Simulation summary

formula, system, theory, remark, result
amorphous indium zinc oxide with an atomic In:Zn ratio of 1:5, "O atom (bonded to 3 Zn; to 4 Zn without the defect; 3.85 Å from the defect) at an O vacancy with one H 3.5 Å away (charge -1; as H on metal; the missing O was bonded to 1 In and 3 Zn; the metals nearest to the vacant site are In at 1.6 Å, Zn at 1.9 Å, Zn at 2.6 Å, Zn at 2.6 Å and Zn at 3.0 Å)", HSE06 on r²SCAN geometries, "such values missed their lab check; a learned potential made the glass; metals trap two of the electrons, and in HSE06 such forms are almost never as stable as charge +1; includes a lasting rearrangement of the glass", ¹⁷O C_Q 3.66 MHz
amorphous In-Ga-Zn-O (In:Ga:Zn = 3:2:1), "O atom (bonded to 4 In; to 3 In without the defect; 3.58 Å from the defect) at an O vacancy (charge +2; the missing O was bonded to 2 In, 1 Ga and 1 Zn; nearest metals Ga at 2.0 Å, In at 2.1 Å, Zn at 2.2 Å, In at 2.2 Å and In at 3.4 Å)", HSE06 on r²SCAN geometries, such values missed their lab check; a learned potential made the glass, ¹⁷O C_Q 2.15 MHz
amorphous indium zinc oxide with an atomic In:Zn ratio of 2:1, "O atom (bonded to 2 In and 2 Zn; 3.79 Å from the defect) at an O vacancy (charge 0; the missing O was bonded to 3 In and 1 Zn; nearest metals Zn at 1.8 Å, In at 1.8 Å, In at 2.5 Å, In at 2.7 Å and Zn at 3.8 Å)", HSE06 on r²SCAN geometries, such values missed their lab check; a learned potential made the glass, ¹⁷O C_Q -3.57 MHz
amorphous indium zinc oxide with an atomic In:Zn ratio of 1:1, "O atom (bonded to 1 In and 3 Zn at 1.92 to 2.27 Å), non-defective cell, melt-quench realization 6", r2SCAN, such values missed their lab check; a learned potential made the glass, ¹⁷O C_Q -3.02 MHz; asymmetry η_Q of the quadrupole coupling tensor 0.56
amorphous In-Ga oxide (In:Ga = 3:1), "O atom (bonded to 2 In and 1 Ga; to 3 In and 1 Ga without the defect; 3.21 Å from the defect) at an O vacancy (charge +2; the missing O was bonded to 4 In; nearest metals In at 2.2 Å, In at 2.4 Å, In at 2.7 Å, In at 2.7 Å and In at 3.3 Å)", r2SCAN, such values missed their lab check; a learned potential made the glass; includes a lasting rearrangement of the glass, ¹⁷O C_Q -4.20 MHz; asymmetry η_Q of the quadrupole coupling tensor 0.52
amorphous In-Ga-Zn oxide (In:Ga:Zn = 4:1:1), "O atom (bonded to 4 In at 2.11 to 2.53 Å), defect-free, quenched sample 7", HSE06 on r²SCAN geometries, such values missed their lab check; a learned potential made the glass, ¹⁷O C_Q 2.82 MHz
amorphous In-Ga-Zn-O (In:Ga:Zn = 1:2:1), "O atom (bonded to 4 In; 2.77 Å from the defect) at an O vacancy holding two H (charge 0; as two H on metals; the missing O was bonded to 2 In, 1 Ga and 1 Zn; nearest metals Zn at 2.1 Å, In at 2.2 Å, Ga at 2.3 Å, In at 2.4 Å and In at 3.3 Å)", HSE06 on r²SCAN geometries, such values missed their lab check; a learned potential made the glass, ¹⁷O C_Q -2.08 MHz
amorphous In-Ga-Zn-O (In:Ga:Zn = 1:3:2), "O atom (bonded to 2 Ga and 1 Zn; 3.78 Å from the defect) at interstitial H (charge -1; as H on metal; nearest metals Ga at 1.6 Å, Zn at 2.3 Å, Zn at 2.4 Å, Ga at 2.7 Å and Zn at 3.1 Å)", HSE06 on r²SCAN geometries, such values missed their lab check; a learned potential made the glass; usually not the lowest form at this charge, ¹⁷O C_Q 5.48 MHz
amorphous Ga-Zn oxide (Ga:Zn = 5:1), "O atom (bonded to 2 Ga; to 3 Ga without the defect; 1.80 Å from the defect) at interstitial H (charge +1; as a hydroxyl; nearest metals Ga at 2.4 Å, Ga at 2.4 Å, Ga at 2.4 Å, Ga at 2.5 Å and Ga at 2.9 Å)", HSE06 on r²SCAN geometries, "such values missed their lab check; a learned potential made the glass; the sign means little, as η is near 1", ¹⁷O C_Q -4.01 MHz
amorphous indium gallium oxide with an atomic In:Ga ratio of 2:1, "O atom (bonded to 3 Ga; 2.66 Å from the defect) at an O vacancy holding two H (charge +2; as one H on metal and a hydroxyl; the missing O was bonded to 2 In and 2 Ga; nearest metals Ga at 1.8 Å, Ga at 1.9 Å, In at 2.7 Å, In at 3.2 Å and Ga at 3.5 Å)", r2SCAN, such values missed their lab check; a learned potential made the glass; includes a lasting rearrangement of the glass, ¹⁷O C_Q 5.39 MHz; asymmetry η_Q of the quadrupole coupling tensor 0.21
amorphous gallium zinc oxide with an atomic Ga:Zn ratio of 1:5, "O atom (bonded to 2 Ga and 1 Zn at 1.84 to 1.95 Å), non-defective cell, melt-quench realization 7", HSE06 on r²SCAN geometries, "such values missed their lab check; a learned potential made the glass; the sign means little, as η is near 1", ¹⁷O C_Q 5.07 MHz
amorphous indium zinc oxide with an atomic In:Zn ratio of 1:3, "O atom (bonded to 1 In and 3 Zn; 3.94 Å from the defect) at an O vacancy (charge 0; the missing O was bonded to 2 In and 1 Zn; nearest metals Zn at 1.2 Å, In at 1.9 Å, In at 2.1 Å, Zn at 3.2 Å and Zn at 3.4 Å)", r2SCAN, "such values missed their lab check; a learned potential made the glass; the sign means little, as η is near 1", ¹⁷O C_Q -2.90 MHz; asymmetry η_Q of the quadrupole coupling tensor 0.94
amorphous In-Ga-Zn-O (In:Ga:Zn = 2:3:1), "O atom (bonded to 2 Ga; 3.08 Å from the defect) at an O vacancy (charge +2; the missing O was bonded to 2 In, 1 Ga and 1 Zn; nearest metals In at 2.3 Å, Zn at 2.3 Å, In at 2.9 Å, Ga at 2.9 Å and Ga at 3.4 Å)", HSE06 on r²SCAN geometries, such values missed their lab check; a learned potential made the glass, ¹⁷O C_Q -6.50 MHz
amorphous indium zinc oxide with an atomic In:Zn ratio of 1:2, "O atom (bonded to 4 Zn; 3.42 Å from the defect) at interstitial H (charge +1; as a hydroxyl; nearest metals Zn at 2.3 Å, Zn at 2.4 Å, Zn at 2.5 Å, In at 2.6 Å and Zn at 2.7 Å)", LAK on r²SCAN geometries, such values missed their lab check; a learned potential made the glass; includes a lasting rearrangement of the glass, ¹⁷O C_Q 2.05 MHz
amorphous In-Ga-Zn oxide (In:Ga:Zn = 1:3:6), "O atom (bonded to 2 Ga and 1 Zn; 2.68 Å from the defect) at an O vacancy holding two H (charge +2; as one H on metal and a hydroxyl; the missing O was bonded to 2 Ga and 1 Zn; nearest metals Ga at 1.8 Å, Ga at 1.9 Å, Zn at 2.6 Å, Zn at 3.2 Å and Ga at 3.4 Å)", HSE06 on r²SCAN geometries, such values missed their lab check; a learned potential made the glass, ¹⁷O C_Q 6.16 MHz
amorphous In-Ga-Zn oxide (In:Ga:Zn = 5:1:6), "O atom (bonded to 3 In and 1 Zn at 2.11 to 2.19 Å), defect-free, quenched sample 5", HSE06 on r²SCAN geometries, "such values missed their lab check; a learned potential made the glass; the sign means little, as η is near 1", ¹⁷O C_Q 2.32 MHz
amorphous In-Ga-Zn-O (In:Ga:Zn = 1:4:1), "O atom (bonded to 1 In and 2 Ga at 1.83 to 2.25 Å), non-defective cell, melt-quench realization 4", r2SCAN, such values missed their lab check; a learned potential made the glass, ¹⁷O C_Q 4.06 MHz; asymmetry η_Q of the quadrupole coupling tensor 0.70
amorphous gallium zinc oxide with an atomic Ga:Zn ratio of 1:1, "O atom (bonded to 3 Ga and 1 Zn at 1.90 to 2.12 Å), non-defective cell, melt-quench realization 4", r2SCAN, such values missed their lab check; a learned potential made the glass, ¹⁷O C_Q 3.07 MHz; asymmetry η_Q of the quadrupole coupling tensor 0.50
amorphous indium gallium oxide with an atomic In:Ga ratio of 1:5, "O atom (bonded to 1 In and 2 Ga at 1.81 to 2.38 Å), non-defective cell, melt-quench realization 3", HSE06 on r²SCAN geometries, such values missed their lab check; a learned potential made the glass, ¹⁷O C_Q 5.45 MHz
amorphous In-Ga oxide (In:Ga = 1:2), "O atom (bonded to 1 In and 2 Ga; 3.77 Å from the defect) at interstitial H (charge +1; as a hydroxyl; nearest metals Ga at 2.3 Å, Ga at 2.7 Å, In at 2.7 Å, Ga at 2.8 Å and Ga at 2.9 Å)", r2SCAN, such values missed their lab check; a learned potential made the glass; includes a lasting rearrangement of the glass, ¹⁷O C_Q 6.05 MHz; asymmetry η_Q of the quadrupole coupling tensor 0.09
amorphous InGaZnO4 of low density (5.53 g/cm³), "O atom (bonded to 1 Ga and 2 Zn; to 1 In, 1 Ga and 2 Zn without the defect; 2.76 Å from the defect) at an O vacancy with one H 2.7 Å away (charge -1; as H on metal; the missing O was bonded to 1 Ga and 2 Zn; the metals nearest to the vacant site are Ga at 1.4 Å, Zn at 1.8 Å, Ga at 2.9 Å, Zn at 3.4 Å and Ga at 3.7 Å)", LAK on r²SCAN geometries, "such values missed their lab check; a learned potential made the glass; metals trap two of the electrons, and in HSE06 such forms are almost never as stable as charge +1", ¹⁷O C_Q 4.66 MHz
amorphous Ga-Zn oxide (Ga:Zn = 2:1), "O atom (bonded to 2 Ga and 1 Zn at 1.86 to 1.98 Å), defect-free, quenched sample 7", r2SCAN, such values missed their lab check; a learned potential made the glass, ¹⁷O C_Q 6.92 MHz; asymmetry η_Q of the quadrupole coupling tensor 0.22
amorphous indium gallium oxide with an atomic In:Ga ratio of 1:1, "O atom (bonded to 3 Ga; 3.30 Å from the defect) at an O vacancy (charge +2; the missing O was bonded to 3 Ga; nearest metals Ga at 2.0 Å, Ga at 2.2 Å, Ga at 2.3 Å, Ga at 3.2 Å and In at 3.5 Å)", r2SCAN, such values missed their lab check; a learned potential made the glass, ¹⁷O C_Q 6.63 MHz; asymmetry η_Q of the quadrupole coupling tensor 0.45
amorphous indium zinc oxide with an atomic In:Zn ratio of 5:1, "O atom (bonded to 3 In; 2.82 Å from the defect) at an O vacancy (charge +2; the missing O was bonded to 4 In; nearest metals In at 2.4 Å, In at 2.4 Å, In at 2.5 Å, In at 2.6 Å and Zn at 3.7 Å)", HSE06 on r²SCAN geometries, such values missed their lab check; a learned potential made the glass, ¹⁷O C_Q 4.57 MHz